Computed values

Task: estimate the r2SCAN+D4 result for Bi2Sb4Te9 (space group #12).
Answer: calculated band gap Eg 0.2 eV

Task: estimate the WC result for the BaFe2PAs (100) surface (space group #107) (3.8 Å film) (remark: doubtful).
Answer: calculated band gap Eg 0.2 eV

Q: What does PBE+D3(BJ) give for a 2D form of MgCd2Cl6 (space group #162) (1 layer)?
A: The calculated band gap Eg is 4.1 eV.

As measured, bulk AlP (zincblende, F-43m) has a band gap of 2.4 eV (indirect).
Q: What does r2SCAN+D3(BJ) give for the (110) surface of zinc-blende AlP (space group F-43m) (7.7 Å film)?
A: The calculated band gap Eg is 1.7 eV.

Task: estimate the WC result for Cs2FI (space group #127).
Answer: calculated band gap Eg 3.1 eV

Q: What does PBE0@PBE give for the Tl2CdSnTe4 (100) surface (space group #121) (8.7 Å film)?
A: The calculated band gap Eg is 2.2 eV.

Task: estimate the PW91 result for the InLiO (110) surface (space group #123) (8.6 Å film).
Answer: calculated band gap Eg 0.0 eV

Task: estimate the r²SCAN result for Cs2SnI6 double perovskite.
Answer: calculated band gap Eg 0.5 eV

Task: estimate the GGA-PBE result for ordered Sn0.125Si0.875 (space group #35) (remark: doubtful: the gap is so narrow that the bands may be crossed or inverted).
Answer: calculated band gap Eg 0.1 eV

Q: What does GGA-PBE give for the LiMg2Pt (110) surface (space group #225) (9.0 Å film)?
A: The calculated band gap Eg is 0.0 eV.

Q: What does HSE06@PBE give for ordered Ge0.25Sn0.25Si0.5O2 (space group #10)?
A: The calculated band gap Eg is 4.4 eV.

In the lab, bulk Sb (amorphous) shows a band gap of 0.1 eV.
Task: estimate the PBE+D4 result for the rhombohedral Sb (0001) surface (14.7 Å film).
Answer: calculated band gap Eg 0.0 eV